Simulation summary

Formula & System & Method & Remark & Result \\
\hline
CH$_3$NCH$_2$(ads) → CH$_3$NCH(ads) + H(ads) on the W(110) surface & - & optB88-vdW//rev-vdW-DF2 & not checked against measurements & Δ$_r$E for separately adsorbed species -0.64 eV \\
Ti(NH)F$_2$* + H* -> Ti(NH)F* + HF* on N/Ti-terminated TiN (100) & - & rev-vdW-DF2 & this method missed its lab check; freeing the products takes more than this barrier; a reactant or product has no intact minimum & activation energy E$_a$ (reference: reactants adsorbed separately) 1.88 eV \\
gaseous Al(allyl)Me2 & name: (allyl)dimethylaluminium & ωB97X-D3(BJ) & - & Al Hirshfeld charge 0.49 e; total Hirshfeld charge of the allyl fragment -0.10 e; Hirshfeld partial charge on each Me ligand -0.20 e \\
SiGe (F-43m) with Bi replacing 0.926% of the Ge atoms (2.2×10²⁰ cm⁻³) & ordered alloy, periodic array of neutral dopants, at the undoped r2SCAN lattice & r²SCAN & the same calculation in HSE06 missed its lab check & [m$_{opt}$(SOC) − m$_{opt}$(no SOC)]/m$_{opt}$(no SOC) for the rigid-band pristine host with the same number of electrons -1 % \\
amorphous mixed oxide of indium, gallium and zinc in the atomic proportions 1:4:1 & Ga atom (bonded to 4 O; 3.90 Å from the defect) at interstitial H (charge -1; as H on metal; nearest metals Ga at 1.5 Å, Zn at 1.7 Å, Ga at 2.9 Å, Ga at 3.3 Å and Ga at 3.4 Å) & HSE06 on r2SCAN geometries & such values missed their lab check; a learned potential made the glass; usually not the lowest form at this charge; the sign means little, as η is near 1 & C_Q(⁷¹Ga) 22.1 MHz \\
V_O defect in the interface region of a-Al$_2$O$_3$ on a-In$_3$GaZn$_2$O$_8$ & 0.4 Å into the amorphous In3GaZn2O8 from interface 1, total charge +2, reaction: H in the O vacancy + H on a nearby anion → the vacancy + H2 & HSE & one path at one site in one model; not checked against measurements & forward energy barrier 1.14 eV; activation energy of the reverse reaction 0.56 eV; energy change of the reaction (products minus reactants) 0.59 eV \\
the reaction CH3O* → HCHO* + H* on Si-terminated C49-TiSi2(021) (axes a < c < b) & - & harmonic transition-state theory on RPBE//rev-vdW-DF2 & the surface itself rearranges & log₁₀(k_−1/s⁻¹), reverse step, per site with θ = 1 for each reacting adsorbate, T = 300 °C 1.9 \\
p(2×1)-O/Mo(110) (0.5 ML, threefold hollow) & C atom (bonded to 2 H and 2 C; one of 2 alike) of intact adsorbed butanal, coverage 0.89 per nm² & RPBE ΔSCF on r2SCAN+rVV10 geometries & not checked against measurements & core-level C 1s binding-energy shift (relative to C bonded to 2 H and 2 C in gaseous butanal, 1.52 and 1.52 Å from its heavy neighbours, after adding the adsorbate-free surface's work function) -1.48 eV \\
(02-21) twin boundary in corundum Al2O3 & - & GGA-PBEsol & from thin grains and few k-points, so it can be tenths of an eV off & highest occupied eigenvalue relative to the bulk VBM 0.30 eV; lowest empty level relative to the bottom of the bulk conduction band -0.79 eV \\
m-hafnium dioxide & $\mathrm{Ti_{Hf}}$, charge -2, spin 1, about C1 symmetry, nucleus: Ti with 7 O at 2.14 to 2.34 Å, part of the defect and with the most spin & r2SCAN on HSE06 geometries & - & spin density integrated over the atom's Voronoi cell 1.516 electrons \\
reaction InCl$_3$(g) + SiHCl$_3$(g) → In(SiCl$_3$)Cl$_2$(g) + HCl(g) & - & ωB97X-D3(BJ) & - & entropy of activation at 298 K and 1 bar (singlet pathway, from separated reactants) -153.9 J/(mol K); change in zero-point energy on going from the free reactants to the singlet transition state -8.8 kJ/mol \\
[CrO(O$_2$)$_2$(OH)]− in water & roughly pentagonal pyramidal, singlet, ligand bound by 4 O; ligand, in any protonation state: peroxide & ωB97M-V/SMD//B3LYP-D4 with 12 explicit outer waters & - & total IAO charge on the outer water molecules -0.18 e \\